Vacancy-mediated migration of Al in Re [P63/mmc, no. 194] (Re-site substitutional–vacancy pair, vacancy also on the Re site) was studied in r²SCAN (remark: not checked against measurements), where its migration barrier (in all three dimensions) equals 1.71 eV, its top of the highest hop in which the guest moves (above the lowest guest-vacancy pair) equals 1.20 eV and its solute-vacancy binding energy (positive if they attract) equals 0.17 eV.